Compound, Space group, Method, min. optical phonon freq. at Γ (imag. as negative) [1/cm]
Mg2Cd2SeTe3, P3m1, DFT (PBEsol), 23.12
AlCu5, Cmmm, EAM (force field), 109.3